Simulation summary

crystal; space group; case; functional; remark; result
ordered Ba0.5Sr0.5SbO3; Cm, #8; on the lattice of BaSrBi2O6; r2SCAN; -; "mean NN distance 2.179 Å; average distance from the Sb site to its 6 nearest neighbors 2.197 Å"
ordered Cs0.5Rb0.5CaSb; P4mm, #99; on the lattice of CsRbCa2Bi2; HSE06; -; "mean NN distance 3.475 Å; average distance from the Sb site to its 4 nearest neighbors 3.207 Å"
C6H6N4O2; P-1, #2; +3% biaxial strain in the (001) plane, other dimensions held; HSE06+D3; -; "mean NN distance 1.150 Å; shortest N–neighbor distance in the first coordination shell 1.011 Å; longest center-to-vertex distance in the N coordination polyhedron 1.336 Å"
Ir5Co; Amm2; spins 90° spiral; PBEsol; -; mean NN distance 2.649 Å
Hg3Zn3Se5Te; C2/m, #12; on the lattice of Zn3Sn3Se5Te; r2SCAN; -; "mean NN distance 2.618 Å; average distance from the Hg site to its 6 nearest neighbors 2.899 Å"
Nb3MoN4; P-6m2; +1.5% biaxial strain in the (0001) plane, other dimensions held; r2SCAN; -; "mean NN distance 2.212 Å; shortest Mo–neighbor distance in the first coordination shell 2.193 Å; longest center-to-vertex distance in the Mo coordination polyhedron 2.193 Å"
In3AgHf4; I4/mmm, #139; +3% biaxial strain in the (100) plane, other dimensions held; r2SCAN; -; "mean NN distance 3.112 Å; shortest Hf–neighbor distance in the first coordination shell 3.108 Å; longest center-to-vertex distance in the Hf coordination polyhedron 3.208 Å"
Ge3O4; Pbam; +3.38% shear strain between [100] and [010]; r2SCAN; -; "mean NN distance 1.927 Å; shortest O–neighbor distance in the first coordination shell 1.891 Å; longest center-to-vertex distance in the O coordination polyhedron 2.017 Å"
Mo3NbSe7Te; P3m1, #156; +2% biaxial strain in the (0001) plane, other dimensions held; r²SCAN+D3(BJ); -; "mean NN distance 2.577 Å; shortest Te–neighbor distance in the first coordination shell 2.716 Å; longest center-to-vertex distance in the Te coordination polyhedron 2.716 Å"
Y4As3Bi; Cmmm; on the lattice of Y4Sb3Bi; r2SCAN; -; "mean NN distance 3.079 Å; average distance from the As site to its 6 nearest neighbors 3.093 Å"
HfSSe; -; free-standing 2D crystal, on the lattice of TaSSe; r2SCAN; -; "mean NN distance 2.547 Å; thickness d from the bottommost to the topmost atom 3.307 Å; average distance from the Hf site to its 6 nearest neighbors 2.570 Å"
cubic cobalt monoxide; Fm-3m, #225; +1.6% biaxial strain in the (110) plane, other dimensions held; PBEsol; not the ground state; "mean NN distance 2.096 Å; shortest Co–neighbor distance in the first coordination shell 2.096 Å; longest center-to-vertex distance in the Co coordination polyhedron 2.113 Å"
ScCu2Al3; P6/mmm; on the lattice of YCu2Al3; PBEsol; -; "mean NN distance 2.610 Å; average distance from the Sc site to its 18 nearest neighbors 3.232 Å"
Cu3AgS2; R-3m, #166; on the lattice of NaCu3S2; r2SCAN; -; "mean NN distance 2.402 Å; average distance from the Ag site to its 8 nearest neighbors 2.904 Å"
CuPdCa2P2; P-6m2, #187; +2% biaxial strain in the (0001) plane, other dimensions held; r2SCAN; -; "mean NN distance 2.627 Å; shortest P–neighbor distance in the first coordination shell 2.376 Å; longest center-to-vertex distance in the P coordination polyhedron 2.376 Å"
Al4Au4PdNi3Pt4; I4mm, #107; on the lattice of Pt4Ni3PdAu4Ga4; r2SCAN; -; "mean NN distance 2.565 Å; average distance from the Al site to its 12 nearest neighbors 2.654 Å"
AlAg3La2; Fmmm, #69; +6.75% shear strain between [001] and [010]; r2SCAN; -; "mean NN distance 2.854 Å; shortest Ag–neighbor distance in the first coordination shell 2.612 Å; longest center-to-vertex distance in the Ag coordination polyhedron 2.905 Å"
TiPt2S5Se; Cm; +1.5% uniaxial strain along [100], other dimensions held; r²SCAN+D3(BJ); -; "mean NN distance 2.383 Å; shortest Ti–neighbor distance in the first coordination shell 2.341 Å; longest center-to-vertex distance in the Ti coordination polyhedron 2.609 Å"
Li8SnPbO8; Amm2; on the lattice of Li8SnGeO8; HSE06; -; "mean NN distance 1.893 Å; average distance from the Pb site to its 4 nearest neighbors 2.036 Å"
GeSe2; P21/c; on the lattice of SiSe2; HSE06+D3; -; "mean NN distance 2.358 Å; average distance from the Ge site to its 4 nearest neighbors 2.360 Å"
Pb3AlPd2; Fmm2, #42; on the lattice of Pd2InPb3; PBEsol; -; "mean NN distance 2.871 Å; average distance from the Al site to its 15 nearest neighbors 3.354 Å"
Cd5SnS5Se; Pm; on the lattice of Pb5SnS5Se; PBEsol; -; "mean NN distance 2.565 Å; average distance from the Cd site to its 6 nearest neighbors 2.929 Å"
TlScK2Br6; R3, #146; on the lattice of K2ScTlCl6; PBEsol; -; "mean NN distance 2.763 Å; average distance from the Br site to its first coordination shell 2.626 Å"
Cu6PtCo; P-6m2, #187; on the lattice of CoPtNi6; r2SCAN; -; "mean NN distance 2.489 Å; average distance from the Cu site to its 12 nearest neighbors 2.515 Å"